DFT results

Crystal & Space group & Method & Remark & Surface formation energy [J/m²] \\
\hline
MgSnBi2(114) slab & I-42d & r2SCAN+rVV10 & - & 0.56 \\
orthorhombic Cr2B(112) slab & - & r2SCAN & - & 3.26 \\
scheelite-type NaCeMo2O8(001) slab & I-4 & r2SCAN & may be polar & 0.71 \\
BaScCl5(131) slab & C2/c & r2SCAN & - & 0.08 \\